Computed values

Y$_2$Pd$_4$CuGa$_3$ [P$\bar{4}$m2], neutral gallium-on-copper antisite, 40-atom supercell; DFT (r2SCAN); mean density of states in a window of roughly ±0.4 eV centred on E$_F$: 0.511 states/eV per atom
SnClBr [Pnma], neutral Cl interstitial, 24-atom cell; rVV10 (remark: doubtful); cell spin magnetic moment: 0.333 μB; maximum local spin moment: 0.072 μB
Pb$_6$S$_2$SeTe$_3$ [C2], neutral interstitial tellurium, 36 atoms per supercell, pure elements as reference; DFT (LDA) (remark: doubtful: it includes the strain energy of another functional's geometry); ΔE$_f$: 1.00 eV
(001)-oriented AuIn surface [Cmcm], 12.8 Å thick; DFT-PBEsol (remark: doubtful); mean density of states in a window of roughly ±0.2 eV centred on E$_F$: 0.367 states/eV per atom
MgNi$_2$Cu$_3$ [C2/m], platinum substitutional on copper, 1 of 18 replaced; rev-vdW-DF2; mean density of states in a window of roughly ±0.4 eV centred on E$_F$: 0.646 states/eV per atom
LaPdIn$_4$Ga$_2$ [P4/mmm], neutral carbon at an interstitial site, 32-atom supercell; DFT-PBEsol; mean density of states in a window of roughly ±0.4 eV centred on E$_F$: 0.337 states/eV per atom
(100)-oriented PdAuSn$_6$Sb$_2$ surface [C2], 5.8 Å thick; DFT (r2SCAN); avg. NN distance r$_{NN}$: 2.783 angstrom; film thickness measured between the outermost atomic centers: 3.004 angstrom; shortest nearest-neighbor distance: 2.742 angstrom
CaYSc$_2$Se$_4$ [P2/m], neutral interstitial yttrium, 32 atoms per supercell, pure elements as reference; DFT (r2SCAN) (remark: doubtful: the cell, or its vacuum, may be too small for this result); ΔE$_f$: 4.17 eV
BaIr [P6$_3$/mmc], neutral iridium vacancy, barium-rich, 32 atoms/cell; DFT (r2SCAN) (remark: doubtful); ΔE$_f$: 1.28 eV
312 MAX phase Hf$_3$C$_2$Sn, cadmium substitutional on tin, 1 of 6 replaced; hybrid DFT (HSE06); energy of substitution: 0.41 eV
WSTe [F-43m], As substituting for S, 1 in 16; DFT-PBEsol; energy of substitution: 1.38 eV
InGa7P2As6 [Cmm2], neutral Ga interstitial, 32-atom cell, from the pure elements; DFT-PBEsol; ΔE$_f$: 2.66 eV
VMnNi$_{14}$ [P4/mmm], neutral boron at an interstitial site, 32 atoms per supercell, pure elements as reference; N12 (remark: doubtful: it includes the strain energy of another functional's geometry); ΔE$_f$: -0.73 eV
SnPt$_3$S$_4$Se$_4$ [Cm], 2D sheet, 1 monolayer; TASK (remark: doubtful); conduction band minimum below the vacuum level: 4.66 eV
(10$\bar{1}$0)-oriented ZrIrP surface [P$\bar{6}$2m], 22.1 Å thick; MVS; electron work function: 3.26 eV
RhPd$_5$ [P4/mmm]; PET-MAD-S 1.6 (machine-learned potential); formation enthalpy: 0.02 eV atom⁻¹
InGa$_2$AlAs$_4$ [Pmm2]; r²SCAN+rVV10; calculated maximum bandgap in the neighbourhood of the Fermi energy: 0.832 eV; calculated highest occupied to lowest unoccupied eigenvalue gap: 0.832 eV
ZrMoN$_2$ [R$\bar{3}$]; hybrid DFT (HSE06); mean density of states in a window of roughly ±0.4 eV centred on E$_F$: 0.219 states/eV per atom
(11$\bar{2}$0)-oriented VMoMnFeAl surface [R3m], 4.1 Å thick; DFT (r2SCAN); electron work function: 4.67 eV
stannite CCdTS, chromium substitutional on cadmium, 1 of 4 replaced; hybrid DFT (HSE06); calculated maximum bandgap in the neighbourhood of the Fermi energy: 1.078 eV; calculated highest occupied to lowest unoccupied eigenvalue gap: 1.078 eV; cell spin magnetic moment: 4 μB; maximum local spin moment: 3.610 μB [observed: undoped Cu2CdSnS4 (tetragonal, I-42m): band gap = 1.38 eV]
TaSiC$_2$ [Cm], germanium substitutional on silicon (site 1 of 2), 1 of 12 replaced; DFT-PBEsol; energy of substitution: 1.43 eV
La$_4$Zn$_3$Si$_5$ [P$\bar{6}$m2], gallium substitutional on zinc (site 1 of 2), 1 of 9 replaced; DFT (r2SCAN); a-axis length: 4.187 angstrom; c-axis lattice parameter: 17.57 angstrom; average bond length at the dopant site (3 nearest neighbors): 2.440 angstrom; volumetric strain based on volume per atom: -0.064 %
ordered Ta$_{0.5}$Nb$_{0.5}$Ge$_2$ [C2/m]; DFT-PBEsol; mean density of states in a window of roughly ±0.2 eV centred on E$_F$: 0.284 states/eV per atom; G$_{VRH}$: 126.4 GPa; Hill-averaged Young's modulus: 299.9 GPa; VRH Poisson's ratio: 0.186; polycrystalline longitudinal elastic wave velocity v$_l$: 5.780 km/s; aggregate shear-wave velocity V$_S$: 3.590 km/s
ordered MoTe$_{0.25}$S$_{1.75}$ [R3m]; r²SCAN+rVV10; hole eff. mass (directional harmonic avg.): 0.886 mₑ; alloy formation enthalpy from the R3m parent compounds MoS$_2$ and MoTe$_2$: 12.65 meV/atom